Calculated properties

Calculations on In on Al's site at the Al core of the 90° Shockley partial in cubic aluminum arsenide (space group F4̄3m) (Burgers vector 1/6⟨112⟩, line along ⟨110⟩, glide plane (111), core structure: glide set, with the double-period reconstruction, one defect per 16.1 Å of line) with dielectric-dependent r2SCAN hybrid on r2SCAN geometries (remark: the same calculation in r2SCAN missed its lab check in Si) yield a binding energy to the dislocation (positive if they attract, charge 0) of 0.34 eV. With LAK on r2SCAN geometries, we obtain for an O atom (bonded to 3 Ga; 2.46 Å from the defect) at interstitial H (charge -1; as a hydroxyl; nearest metals Ga at 2.3 Å, Ga at 2.4 Å, Ga at 2.6 Å, Ga at 3.0 Å and In at 3.3 Å) in a-In-Ga-O (cation ratio In:Ga = 1:2) (remark: such values missed their lab check; a learned potential made the glass; metals trap two of the electrons, and in HSE06 such forms are almost never as stable as charge +1) a quadrupole coupling C_Q of ¹⁷O of 6.37 MHz. Calculations on aqueous [CeF3(H2O)4] (distorted pentagonal bipyramidal, doublet) with B3LYP-D4/C-PCM with no outer waters yield a O-H bond length of the most positive H of 0.970 Å, a zero-point energy of 254.0 kJ/mol and a coordination number of Ce of 7. Calculations on *CHCCCHCHO → *CHCCCHCO + *H over Rh(100) with harmonic transition-state theory on RPBE//rev-vdW-DF2 yield a log10 of the forward rate constant in s⁻¹ (200 °C) of 9.2, a log10 of the forward rate constant in s⁻¹ (300 °C) of 9.9, a log10 of the forward rate constant in s⁻¹ (400 °C) of 10.4 and a log10 of the backward rate constant in s⁻¹ (300 °C, per site at unit coverages) of 6.0. Calculations on an In atom (bonded to 5 O at 2.02 to 2.18 Å) in amorphous In-Ga-Zn oxide (In:Ga:Zn = 10:1:1) (defect-free, quenched sample 5) with r2SCAN with semicore states (remark: such values missed their lab check, which had only other elements; a learned potential made the glass) yield a quadrupole coupling C_Q of ¹¹⁵In of -169 MHz. With r2SCAN on HSE06 geometries, we obtain for the (Cuᵢ–N_O) defect complex in monoclinic hafnium oxide (space group P2₁/c) (charge -1, spin 1/2, on the O site with 4 Hf at a mean 2.20 Å, about C1 symmetry, nucleus: Hf with 7 O at 2.07 to 2.29 Å and 1 Cu at 2.68 Å, 2.68 Å from the atom with the most spin) (remark: this charge is never the stable one) a net spin on the atom (in its Voronoi cell) of 0.159 electrons. With G0W0@ωB97X-D3(BJ)//ωB97X-D3(BJ), we obtain for gaseous AuI2 (name: gold diiodide) (remark: not checked against measurements) a binding energy of occupied level 1 (counted from the highest, with levels of like energy grouped) of 9.2 eV, a binding energy of occupied level 2 (counted from the highest, with levels of like energy grouped) of 9.2 eV, a binding energy of occupied level 3 (counted from the highest, with levels of like energy grouped) of 9.4 eV, a binding energy of occupied level 4 (counted from the highest, with levels of like energy grouped) of 9.8 eV, a binding energy of occupied level 5 (counted from the highest, with levels of like energy grouped) of 10.2 eV and a binding energy of occupied level 6 (counted from the highest, with levels of like energy grouped) of 10.6 eV. With PBEsol ΔSCF on r2SCAN+rVV10 geometries, we obtain for an O atom (bonded to H and P; accepting an H bond from O, donating an H bond to O) of intact adsorbed BuPO3H2 on amorphous Al₂O₃ surface at a coverage of 7.2 OH per nm² (0.45 nm⁻² coverage) (remark: not checked against measurements; one small patch, and a learned potential made the glass; the surface is metastable, as it has a lower form) a core-level O 1s binding-energy shift (relative to O bonded to H and P in gaseous BuPO3H2) of -1.09 eV.